DFT results

dissociation step *SiH3SiH2 → *SiH3 + *SiH2 on the (100) facet of CoSi terminated by both Co and Si / harmonic transition-state theory on RPBE//rev-vdW-DF2 (remark: the saddle has no imaginary mode on a rigid slab) / log10 of the forward rate coefficient in s⁻¹ at 200 °C: 8.6 / log10 of the forward rate coefficient in s⁻¹ at 300 °C: 9.3 / log10 of the forward rate coefficient in s⁻¹ at 400 °C: 9.8 / log₁₀(k_−1/s⁻¹), reverse step, per site with θ = 1 for each reacting adsorbate, T = 300 °C: 12.5